Task: estimate the SCAN+rVV10 result for Rb2CdGeS4 [I-4].
Answer: conduction-band effective mass 0.38 m_0

Q: What does DFT (PBEsol) give for Ba2AuP [No. 225]?
A: The conduction-band effective mass is 0.13 m_0.